compound	space group	case	method	theoretical bandgap [eV]
Sc2IrNi2Pt	C2/c	-	HISS	0.00
Mg2Hg2SSe3	R3m	+1.5% uniaxial strain along [1-100]	HSE	0.89
DyCu2Pb	Fm-3m, cubic	-	HISS	0.00
HfGa2F8	C2/m, monoclinic	-	DD-RSH-CAM	7.69